Calculations on tetragonal Al3Co2Ti (space group P4/mmm) with HISS yield an electronic DOS in a window of about ±0.4 eV centered on the Fermi energy of 0.305 states/eV per atom.
Calculations on orthorhombic Ba2Br5 (space group Ibam) with AM05 yield an electronic DOS in a window of about ±0.4 eV centered on the Fermi energy of 0.200 states/eV per atom.